Simulation summary

| compound | theory | remark | result |
|---|---|---|---|
| cubic Ra(110) grown on tetragonal CuAlTe$_2$(110) | r²SCAN+rVV10 | this method failed a lab check: work of separation | work of interfacial separation 1.10 J/m² |
| F-43m CdS(110) on Fm-3m NaI(100) | r²SCAN+rVV10 | - | work of interfacial separation 0.241 J/m²; shortest film–substrate distance 2.84 Å; interface dipole (ID) 0.348 eV |